Computed values

Formula  Space group  Case  Method  Result
Ca3Al2Ge4  C2/m  (010) surface, 6.1 Å film  r2SCAN  γ_surf 1.0 J/m²
orthorhombic AlPt5(010)  Cmmm  film 17.5 angstroms in thickness  PBEsol  E_vac − EF 5.5 eV
trigonal Sn2V4Nb3  P-3m1  -  HSE06  calculated band-gap energy 0.0 eV
monoclinic Mo3W2S6Se4  Cm  -  rev-vdW-DF2  hole effective mass (harmonic mean over directions) 0.832 m0